crystal & space group & case & theory & result \\
\hline
CsKNa2Se2 & P21/m & - & r²SCAN & cell volume per atom 31 Å^3/atom \\
RbNa2Ag3P2 & C2/m & - & GGA-PBEsol & cell volume per atom 23 Å^3/atom \\
monoclinic Ra3Mg2Sb4 & C2/m & Bi-for-Sb substitution (3-fold site), 1 of 16 replaced & HSE & calculated electronic gap between occupied and empty levels 0.128 eV \\
tetragonal PrTeCl & P4/nmm & (1 0 0) surface plane, 6.6 Å thick & PBEsol+SOC & workfunction 4.9 eV \\